First-principles data

r²SCAN gives BaAg₂GeS₄ (I4̄2m) a density of 4.85 g/cm³, an energy above competing phases of -33 meV/atom and a cohesive energy of 3.87 eV/atom. Measurements on it find a density of 4.898 g/cm³ (tetragonal, calculated from X-ray cell).

r2SCAN+rVV10 predicts that PbGeTeSe (Cm) has a density of 7.17 g/cm³, an energy above competing phases of 31 meV/atom and a cohesive energy of 3.41 eV/atom.

r²SCAN predicts that La₅Y₂Ga₇O₂₁ (R3) has a density of 6.93 g/cm³, an energy above competing phases of 38 meV/atom and a cohesive energy of 6.02 eV/atom.

r²SCAN gives Zr₅Ge₃ (P6₃/mcm) a density of 7.05 g/cm³, an energy above competing phases of -13 meV/atom, a cohesive energy of 5.88 eV/atom and a states at Fermi level of 0.42 per eV per atom. Experimentally, Zr5Ge3 (P63/mcm) has a density of 7.29 g/cm³ (Mn5Si3 type, x-ray density).

r²SCAN gives AlSi3O2N4H (Amm2) a density of 3.04 g/cm³ and a cohesive energy of 5.71 eV/atom.

r²SCAN predicts that lithiated spinel LiTiO₂ (no spin) has a density of 4.02 g/cm³ and a states at Fermi level of 0.463 per eV per atom. In experiments on LiTiO2 (Fm-3m), the density is 3.8 g/cm³ (powder, cubic, disordered Li and Ti).

r²SCAN predicts that LiAl₃B₈ (P6/mmm) has a density of 2.82 g/cm³, an energy above competing phases of 34 meV/atom, a cohesive energy of 5.29 eV/atom and a states at Fermi level of 0.12 per eV per atom.

r²SCAN predicts that HfTi₂N (Cmmm) has a density of 8.07 g/cm³, an energy above competing phases of -24 meV/atom, a cohesive energy of 6.25 eV/atom and a states at Fermi level of 0.39 per eV per atom.

r2SCAN+U predicts that NiPd₃O₄ (Pnnm) has a density of 7.59 g/cm³ and an energy above competing phases of 32 meV/atom.

r²SCAN gives LaPb₃O (Cmcm) a density of 9.19 g/cm³, a cohesive energy of 4.41 eV/atom and a states at Fermi level of 0.304 per eV per atom.

r²SCAN predicts that Ba₃Zn₇O₁₀ (Pnnm) has a density of 6.27 g/cm³, an energy above competing phases of 38 meV/atom and a cohesive energy of 4.21 eV/atom.

r²SCAN gives YAlGe (Cmcm) a density of 5.15 g/cm³, an energy above competing phases of -28 meV/atom, a cohesive energy of 4.59 eV/atom and a states at Fermi level of 0.26 per eV per atom.

r²SCAN predicts that Mn₂HS (Cmcm) has a density of 4.21 g/cm³, an energy above competing phases of 130 meV/atom, a cohesive energy of 3.39 eV/atom and a states at Fermi level of 0.17 per eV per atom.

r2SCAN+U gives Cu₉Cd₃O₁₆ (P4̄) a density of 6.65 g/cm³ and an energy above competing phases of 53 meV/atom.

r²SCAN gives Ca₂YS₃ (P3̄m1) a density of 3.30 g/cm³, an energy above competing phases of 12 meV/atom, a cohesive energy of 5.24 eV/atom and a states at Fermi level of 0.21 per eV per atom.

r²SCAN gives Cu₅AgBe₄ (P4mm) a density of 7.26 g/cm³, an energy above competing phases of 57 meV/atom, a cohesive energy of 3.79 eV/atom and a states at Fermi level of 0.23 per eV per atom.